First-principles data

| compound | symmetry | theory | electronic density of states near the Fermi level (within about 0.4 eV) [states/eV per atom] | spin polarization near the Fermi level [%] | maximum local spin moment [Bohr magnetons] |
|---|---|---|---|---|---|
| Ti$_{2}$Mn$_{2}$AlGa$_{3}$ | #107 | r2SCAN | 0.605 | -20.30 | 3.476 |